Crystal & System & Theory & Remark & BE(Hf 4f7/2) relative to the Fermi edge with single-line experimental calibration [eV] \\
\hline
Ru(0001) (clean surface) & Hf atom (bonded to 3 N and 5 C) of intact adsorbed HfCp(NMe2)3, at a coverage of 0.99/nm² & PBEsol ΔSCF on r2SCAN+rVV10 geometries & its lab check passed, but had no case like this; its calibration, in a metal, may not carry over; less sure for a transition metal in a compound & 15.59 \\